| Compound | System | Theory | Remark | (+/0) thermodynamic transition level below the conduction band edge [eV] | (+/0) thermodynamic transition level above the valence band edge [eV] |
|---|---|---|---|---|---|
| self-trapped holes (a peroxide at charge +2) in amorphous In-Ga-Zn oxide (In:Ga:Zn = 1:1:4) | on atoms within a few Å of an O site at the top of the valence band, originally bonded to Zn at 1.87 Å, Zn at 1.94 Å, Zn at 1.96 Å | r2SCAN meta-GGA | a learned potential made the glass; not checked against measurements, and a related check on crystals missed; a single hole may be bound too weakly; one site in one model; a lower form of another sort isn't counted; the holes would rather be in the valence band | 1.66 | -0.41 |